r²SCAN predicts that YbCuSi(101̄0) surface [P6₃/mmc, #194] (top layer a half-occupied layer of Yb, then CuSi) has an outer atoms move out from slab middle (Yb) of -0.33 Å.